Calculated properties

- Ti8C5 (R-3m), Si substituting for C (site 3 of 3), 1 in 10: r2SCAN+D3(BJ) ΔE_sub 3.97 eV
- Mg2C (Fm-3m): mBEEF calculated widest gap in the density of states around E_F 1.171 eV, calculated HOMO-LUMO energy gap ΔE_HL 1.171 eV
- PbZr2C MAX phase, neutral Pb vacancy (V_Pb), 32-atom cell, from the pure elements: DFT (LDA) (remark: doubtful: it includes the strain energy of another functional's geometry) E_form 2.53 eV
- (1 1 0) AlNiRh2 surface (#225), 10.4 Å film: DFT-r2SCAN specific surface energy 2.14 J/m^2
- La8As3PSe4 (C2): PET-OMAD-S (machine-learned potential) atomic volume 28.0 Å³ per atom
- L12 Pt3Sn (Pm-3m), In substituting for Pt, 1 in 24: DFT-HSE06 density of electronic states g(E) within roughly 0.4 eV on either side of the Fermi level 0.246 states/eV per atom
- (11-20) CuPtNb surface (#187), 8.6 Å film: BEEF-vdW density of electronic states g(E) within roughly 0.2 eV on either side of the Fermi level 0.931 states/eV per atom
- SrMgAu2Ge2 (P-3m1), (11-20) surface, 11.1 Å film: DFT-PBEsol workfunction 3.97 eV